The point defect Cd_Ge in germanium (Ge) (at the measured lattice, charge 0, spin 1, about C3v symmetry, nucleus: Ge with 4 Ge at 2.45 Å, 6.12 Å from the atom with the most spin, mean of 6 alike) was studied in DD-PBE0 on HSE06 geometries (remark: probably depends on the cell's size; sensitive to the k-mesh), where its net spin within the atom's Voronoi cell equals 0.017 electrons.